DFT results

formula	space group	system	theory	remark	formation energy [eV]
ordered Sn0.2Si0.8	Cm, monoclinic	neutral silicon antisite on the tin site (Si_{Sn}), 30-atom cell, Sn-rich	LDA	doubtful: it includes the strain energy of another functional's geometry	-0.2